Calculated properties

With HSE12s, we obtain for Y$_2$SO$_6$ (I-42m) a calculated bandgap of 7.38 eV.
Calculations on ZrPt$_5$Cu$_2$ (I4/mmm) with r²SCAN yield an atomic volume of 14.9 Å^3/atom.
With HSE03, we obtain for B$_5$PAs$_2$Sb$_2$ (Imm2) a calculated bandgap of 0.84 eV.
Calculations on InAlSb2 (R3m) with mBJ yield a hole effective mass (harmonic mean over directions) of 0.153 m₀.
Calculations on Li3CdSc8Ni4 (I4/mmm) with r²SCAN yield a density of states N(E) averaged over approximately E$_F$ ± 0.4 eV of 0.735 states/eV per atom.
Calculations on Fe2Co3Pt (P-3m1) with PBEsol yield a formation energy of -0.02 eV atom⁻¹.
With r²SCAN, we obtain for Mg$_2$Ti$_4$CN (P-3m1) (uniaxial strain ∥ [0001]: -1%) a calculated bandgap of 0.00 eV.
Calculations on CsRbMgI4 (Cmcm) with PBEsol yield a formation energy of -1.49 eV atom⁻¹.
Calculations on manganese triiodide (P6$_3$/mcm) with r²SCAN+rVV10 yield a largest on-site spin moment of 4.051 μ_B.
With MACE-MPA-0 (machine-learned potential), we obtain for Cd2Zn3STe4 (R3m) (+4.5% shear strain between [1-100] and [11-20]) a strain energy per atom of 2.446 meV atom⁻¹ and a shear stress τ of 0.562 GPa.
With PBEsol, we obtain for NaP$_3$O$_8$ (C2/m) an average ε$_∞$ of 2.727, a strong optical absorption onset E$_{onset}$ at 10 μm⁻¹ of 6.380 eV, a reflectance at 589 nm of 6.992 %, a RI at 589 nm of 1.719, an optical constant k at λ = 589 nm of 0.000 and a RI at 193 nm of 2.010.
Calculations on Sr$_4$Ag$_3$Ga (Pmm2) with HISS yield an atomic volume of 32.7 Å^3/atom.
Calculations on Ta$_2$VWN$_4$ (P3m1) (-3.6% (0001) biaxial strain, out-of-plane dimension fixed) with r²SCAN yield an average distance from each atom to its closest neighbor of 2.114 Å, a shortest N nearest-neighbour distance of 2.032 Å and a longest N bond length in the first coordination shell of 2.200 Å.
With M06-SX, we obtain for InGa5Te3Se3 (Cm) (-0.5% biaxial strain in the (001) plane) a calculated bandgap of 1.76 eV.
Calculations on PdS$_5$ (C2/m) with RPA@r²SCAN (remark: doubtful: it includes the strain energy of another functional's geometry) yield a formation energy of -0.07 eV atom⁻¹.
With LDA, we obtain for Mn2GeIn (P4/mmm) a formation energy of 0.15 eV atom⁻¹.
With r²SCAN, we obtain for Hg$_3$Cd$_5$S$_7$Se (P3m1) a hole effective mass (harmonic mean over directions) of 0.240 m₀.
Calculations on Ni$_2$Fe$_2$Co$_2$Pd (Cm) (R3m-ordered, unlike-pair fraction 25%) with r²SCAN (remark: doubtful: it includes the strain energy of another functional's geometry) yield a configurational energy relative to the ordered Pm structure containing 46% unlike pairs of 14.90 meV atom⁻¹.
Calculations on SrRh2SiGe (P4/nmm) with PBEsol (remark: without LO-TO splitting) yield a highest-frequency Γ mode without LO–TO splitting of 378 1/cm.
With mBEEF, we obtain for Re$_3$Pb (P4mm) (in the unit cell of Mn$_3$Pb) a density of states N(E) averaged over approximately E$_F$ ± 0.4 eV of 0.770 states/eV per atom.
With PET-OMat-S (machine-learned potential), we obtain for Ag$_2$In$_5$ (C2/m) a formation energy of 0.01 eV atom⁻¹.
Calculations on Mo$_2$In$_2$C (P6$_3$/mmc) with LDA yield a density of states N(E) averaged over approximately E$_F$ ± 0.2 eV of 0.519 states/eV per atom.
With WC, we obtain for MAX-phase Zr$_2$InN (uniaxial strain ∥ [0001]: +1%) a density of states N(E) averaged over approximately E$_F$ ± 0.2 eV of 0.412 states/eV per atom.
With r²SCAN+D3(BJ), we obtain for C$_9$H$_8$INO$_2$S (P-1) (at 6 gigapascals) a calculated bandgap of 2.45 eV.